First-principles data

Fr2Te [Fm-3m] was studied in r2SCAN+rVV10, where its bulk modulus K equals 12 GPa.